Simulation summary

Ti₃Nb₂(001) (No. 139), film 7.3 angstroms in thickness by WC (remark: doubtful: it includes the strain energy of another functional's geometry) => surface energy per unit area 1.9 J/m^2